LaPtAu2 (space group C2/c, No. 15) by r²SCAN -> ΔH_f -0.85 eV/atom
ZnS (space group P3m1, No. 156) by r²SCAN -> ΔH_f -0.98 eV/atom; vs measured: ZnS (sphalerite, F-43m): formation enthalpy = -202.9 kJ/mol, or -1.051 eV/atom (298 K)
ZrTa2Ga4 (space group I4/mmm) by r²SCAN -> ΔH_f -0.42 eV/atom
Tl3CrNp3Se8 (space group R-3m, No. 166) by r2SCAN+rVV10 -> ΔH_f -1.20 eV/atom
MgPdPtCu (space group Pmmm, No. 47) by r²SCAN -> ΔH_f -0.52 eV/atom
Li4RhCuSn2 (space group P-4m2) by r²SCAN -> ΔH_f -0.41 eV/atom
antiperovskite Sc3InC (space group Pm-3m, No. 221) by r²SCAN -> ΔH_f -0.81 eV/atom
La3MgAg2 (space group P4/mmm) by r²SCAN -> ΔH_f -0.21 eV/atom
ScCo6Ge6 (space group P-62m, No. 189) by r²SCAN -> ΔH_f -0.21 eV/atom
NH4NiWSe4 (space group P1, No. 1) by r2SCAN+rVV10 -> ΔH_f -0.37 eV/atom
CaAg2Au (space group Cmcm, No. 63) by r²SCAN -> ΔH_f -0.39 eV/atom
CuMgScSe3 (space group Cmcm, No. 63) by r²SCAN -> ΔH_f -1.25 eV/atom